DFT results

Q: What does r2SCAN+rVV10 give for the reaction O-[C3H9Si]* + HfCl4 → O-HfCl3* + [C3H9Si]Cl at a full inhibitor layer of (dimethylamino)trimethylsilane (bound by SiMe3(NMe2) + H* → SiC3H9* + C2H7N; 2.8 per nm²) on (0001) surface of wurtzite CoO bearing 5.7 bridging OH groups per square nanometre, representing cobalt native oxide (1.40 nm² cell)?
A: The Bader charge of the reacting O atom at the transition state is -1.28 e, the Bader charge of the reacting Si atom at the transition state is 3.00 e, the Bader charge of the reacting Hf atom at the transition state is 2.47 e and the Bader charge of the reacting Cl atom at the transition state is -0.68 e.

Task: estimate the optB88-vdW//r2SCAN+rVV10 result for the reaction Mo(CO)6 → Mo(CO)5* + CO at a full inhibitor layer of (dimethylamino)dimethyl(octyl)silane (bound by SiMe2(nOct)(NMe2) + H* → SiC10H23* + C2H7N; 2.8 per nm²), less one molecule per cell, on a-SiO2 (4.1 OH/nm²) (1.45 nm² cell) (remark: not checked against measurements; one patch of a glass that a learned potential made; the reference layer relaxed to a lower form; the slab has a lower form).
Answer: ΔE‡ relative to the separated reactants 0.79 eV, barrier height measured from the adsorbed state 1.54 eV, ΔE‡ shift of the TS level by the inhibitor (inhibited − uninhibited, best site on each) 0.65 eV, reaction energy from the separated reactants to the adsorbed products 0.17 eV and ΔE, separated reactants → separated products 0.41 eV

Task: estimate the transition-state theory on r2SCAN+rVV10 result for the reaction [C2H3O2]* + Ru(chd)(CO)3 → [C2H3O2]Ru(chd)(CO)2* + CO (Ru(chd)(CO)3 = tricarbonyl(1,3-cyclohexadiene)ruthenium) at a full inhibitor layer of acetic acid (bound by AcOH → C2H3O2* + ½ H2; 6.7 per nm²), less one molecule per cell, on bare Cu(111) (1.48 nm² cell, gas at 10 Pa) (remark: not checked against measurements; an unconfirmed saddle; with estimated vibrations).
Answer: lg(r_net / s⁻¹) per site, competing pathways excluded, T = 150 °C -18.8, lg(r_net / s⁻¹) per site, competing pathways excluded, T = 250 °C -15.5 and lg(r_net / s⁻¹) per site, competing pathways excluded, T = 350 °C -13.3

Q: What does r2SCAN+rVV10 give for the reaction [C6H6N]* + WOCl4 → Cl* + [C6H6N]WOCl3 at a full inhibitor layer of aniline (bound by aniline + OH* → C6H6N* + H2O; 4.5 per nm²) on amorphous Al2O3 with 7.2 OH per nm² (1.11 nm² cell) (remark: not checked against measurements; one patch of a glass that a learned potential made; the slab has a lower form)?
A: The ΔE, separated reactants → separated products is -0.28 eV.

Q: What does r2SCAN+rVV10 give for tetrakis(dimethylamido)hafnium adsorbed on a full inhibitor layer of butanethiol (bound by BuSH → C4H9S* + H*; 0.8 per nm²) on clean a-HfO2 surface (1.19 nm² cell) (remark: one patch of a glass that a learned potential made)?
A: The minimum interatomic distance between N of the adsorbed molecule and Hf of the substrate surface is 2.28 Å, the minimum interatomic distance between Hf of the adsorbed molecule and O of the substrate surface is 2.21 Å, the height of the precursor's Hf relative to the undisturbed layer's topmost non-H atom is -0.4 Å and the Bader net charge of the adsorbate is 0.13 e.

Task: estimate the transition-state theory on rev-vdW-DF2//r2SCAN+rVV10 result for the reaction C3H9Si* → CH3* + C2H6Si* at a full inhibitor layer of chlorotrimethylsilane (bound by SiMe3Cl → SiC3H9* + Cl*; 2.0 per nm²) on bare molybdenum(110) (1.54 nm² cell) (remark: r2SCAN+rVV10 missed its lab check on layers' densities and losses; with estimated vibrations).
Answer: forward activation energy from the Arrhenius equation at 250 °C 0.39 eV, log10[k₊ (s⁻¹)] for the forward reaction at 250 °C 9.4 and log10 of the forward rate per site in s⁻¹ at 250 °C, ignoring the reverse reaction 9.4

Task: estimate the transition-state theory on r2SCAN+rVV10 result for MoCl5 adsorbed on a full inhibitor layer of phenylphosphonic acid (bound by PhPO3H2 → PC6H6O3* + ½ H2; 2.0 per nm²) on bare tungsten(110) (1.48 nm² cell) (remark: not checked against measurements; the adsorbed precursor is ionized, so this holds only at about one per cell; with estimated vibrations).
Answer: Arrhenius activation energy for molecular desorption (400 °C) 2.61 eV, lg(A/s⁻¹) for desorption of the undissociated molecule, T = 400 °C 16.8, lg(k_des/s⁻¹), molecular desorption, T = 250 °C -8.3, lg(k_des/s⁻¹), molecular desorption, T = 400 °C -2.7 and lg(k_des/s⁻¹), molecular desorption, T = 550 °C 0.9

Task: estimate the transition-state theory on r2SCAN+rVV10 result for the reaction O-H* + MoO2Cl2 → O-MoO2Cl* + HCl at a full inhibitor layer of bis(dimethylamino)dimethylsilane (bound by SiMe2(NMe2)2 + H* → SiC4H12N* + C2H7N; 2.0 per nm²) on amorphous MoO3 with 4.1 OH per nm² (a model of molybdenum's native oxide) (1.46 nm² cell, gas at 10 Pa) (remark: not checked against measurements; from a constrained structure, not a true saddle; one patch of a glass that a learned potential made; with estimated vibrations).
Answer: Ea(from adsorbed state, 400 °C) in the Arrhenius rate law 0.69 eV, log10 of the prefactor of the reaction from the adsorbed state in s⁻¹ at 400 °C 13.2, log10 k_fwd (k_fwd in s⁻¹, adsorbed reactant) at 400 °C 8.1, decadic logarithm of the reverse reaction rate constant, k in s⁻¹, at 400 °C 10.9 and log10 of the probability of reaction per gas-surface collision at 400 °C -4.5